crystal & space group & functional & result \\
\hline
Y-Cu-Au compound Y5Cu4Au & P4/mmm, #123 & r2SCAN & elastic constant C11 127 GPa; elastic constant C12 52.7 GPa; elastic constant C13 53.5 GPa; elastic constant C33 128 GPa; elastic constant C44 36.7 GPa; elastic constant C66 36.8 GPa \\
vanadium tungsten silicide (V2WSi6) & C222, #21 & r2SCAN & elastic constant C11 411 GPa; elastic constant C12 66.6 GPa; elastic constant C13 92.7 GPa; elastic constant C22 418 GPa; elastic constant C23 95.1 GPa; elastic constant C33 478 GPa \\